First-principles data

K2Sr3Br8 in C2/m, monoclinic / r²SCAN+U ΔSCF / Stokes shift of Ce(III) luminescence: 0.11 eV
YAlO3 in Pnma, orthorhombic / PBEsol ΔSCF / Stokes shift of Ce(III) luminescence: 0.50 eV
LiYSiO4 in P21/c, monoclinic / r²SCAN+U ΔSCF / Stokes shift of Ce(III) luminescence: 0.54 eV